First-principles data

BLYP+D3(BJ) predicts that the (110) surface of Cs$_{2}$GeBr$_{6}$ (space group #225) (slab thickness = 15.1 Å) has a calculated band gap of 1.03 eV. DFT (PBEsol) gives the (101) surface of BaMn$_{2}$C$_{2}$ (space group #139) (slab thickness = 10.2 Å) a calculated band gap of 0.00 eV. DFT (PBEsol) gives monoclinic LiNaSe₂Zn(1 1 0) (space group #12) (11.4 Å thick film) a calculated band gap of 1.88 eV. HSE12s+SOC predicts that the (100) surface of ScAsTe (space group #129) (slab thickness = 9.7 Å) has a calculated band gap of 0.00 eV. r2SCAN meta-GGA predicts that Ca$_{4}$MgTeS$_{4}$ (space group #71) has a calculated band gap of 2.06 eV. optPBE-vdW predicts that the (100) surface of VPd$_{5}$ (space group #65) (slab thickness = 7.7 Å) has a calculated band gap of 0.00 eV. HSE06 hybrid DFT gives the (010) surface of MgZnSe$_{2}$ (space group #26) (slab thickness = 21.3 Å) a calculated band gap of 2.98 eV. HISS gives the (010) surface of Mn$_{2}$Co$_{3}$Al (space group #65) (slab thickness = 11.9 Å) a calculated band gap of 0.00 eV. r2SCAN-L gives the (110) surface of TaPd (space group P4/mmm) (9.8 Å film) a calculated band gap of 0.00 eV. vdW-DF-cx predicts that MgAsP (space group #33) has a calculated band gap of 1.28 eV. HSEsol gives BeZnS$_{2}$ (space group #8) a calculated band gap of 3.75 eV. HSE06 hybrid DFT gives the (010) surface of Ba$_{2}$Pt$_{2}$In (space group #15) (slab thickness = 9.3 Å) a calculated band gap of 0.00 eV. HSE06 hybrid DFT gives the (10$\bar{1}$0) surface of Y$_{6}$MnAs$_{2}$ (space group #189) (slab thickness = 20.2 Å) a calculated band gap of 0.00 eV. HISS predicts that LaO3 (space group Cmcm) (remark: doubtful) has a calculated band gap of 0.33 eV. HSE06 hybrid DFT gives a thin (100)-oriented layer of Co$_{3}$Si (approx. thickness 8 Å, Fe instead of the outermost Co) a calculated band gap of 0.00 eV. rev-vdW-DF2 predicts that As2OSe2 (space group C2/m) has a calculated band gap of 0.60 eV.